{"formula": "AgCoIrNi", "sg": "Pmm2, No. 25", "case": "-0.5% uniaxial strain parallel to [010]", "xc": "r2SCAN meta-GGA", "density of states N(E) averaged over approximately EF ± 0.2 eV [states/eV per atom]": 0.897, "Fermi velocity averaged over the Fermi surface [10⁵ m/s]": 2.677, "spin polarization near the Fermi level [%]": -53.93, "largest on-site spin moment [μ_B]": 2.150, "elastic strain energy [meV per atom]": 0.213, "uniaxial normal stress (compression negative) [GPa]": -1.256}
{"formula": "HfN₄Nb₂Ta", "sg": "Pmm2, No. 25", "xc": "TM", "density of states N(E) averaged over approximately EF ± 0.2 eV [states/eV per atom]": 0.397}
{"formula": "AlAu₂Sc", "sg": "Fm-3m, No. 225", "xc": "DFT-LDA", "density of states N(E) averaged over approximately EF ± 0.2 eV [states/eV per atom]": 0.442, "Fermi velocity averaged over the Fermi surface [10⁵ m/s]": 7.059}
{"formula": "layered LiMoO₂", "sg": "R-3m, No. 166", "xc": "r2SCAN meta-GGA", "mean atomic volume [Å³/atom]": 9}